Calculated properties

[PBEsol] BaY2S3 in P-3m1: E_f = -2.15 eV/atom
[PBEsol] rhombohedral gadolinium indium sulfide GdInS₂ in R3̄m, No. 166: theoretical density = 5.584 g cm⁻³, mean nearest-neighbour distance = 2.846 Å, mean separation ⟨d⟩ between gadolinium and its 6 closest neighbors = 2.746 Å
[r2SCAN] monoclinic strontium tungsten oxide SrW₂O₆ (010) in C2/m, No. 12, d_slab = 13.2 Å: ionization potential = 6.23 eV
[r2SCAN] hafnium tin platinum selenide HfSn₂PtSe₈, gallium atom occupying a tin lattice site (site 2 of 2) in a sheet, 1 out of 6: length of lattice vector a = 3.734 Å, b = 13.01 Å, out-of-plane distance between the outermost atoms = 3.535 Å, average distance from the impurity site to the 6 nearest atoms = 2.688 Å, change in the in-plane area per atom = -0.554 %
[PBEsol] monoclinic Cl₂HgO₂PbSn in Cm, No. 8: directional harmonic mean hole mass ⟨1/mh*⟩⁻¹ = 1.148 mₑ, Voigt–Reuss–Hill shear modulus = 14.02 GPa, modulus of elasticity (Hill average) = 36.35 GPa, maximum phonon frequency at Γ (simulation cell) = 522.1 1/cm, isotropic Poisson ratio (VRH) = 0.296, polycrystalline longitudinal sound velocity = 2.621 km/s
[r2SCAN] magnesium iron germanide MgFe₆Ge₄, (0001) film, thickness ≈ 13 Å, indices referred to the ordered cell, Pb substituted for the outermost Ge (remark: doubtful): WF = 4.21 eV
[vdW-DF-C09] MgCd2Hg2Te5 in Imm2 (remark: doubtful: it includes the strain energy of another functional's geometry): E_f = -0.32 eV/atom
[PBEsol] tetragonal intermetallic TiRh₅Ga₄ (110) in P4/mmm, No. 123, d_slab = 6.2 Å: near-Fermi-level density of states (DOS, window half-width ≈ 0.2 eV) = 0.625 states/eV per atom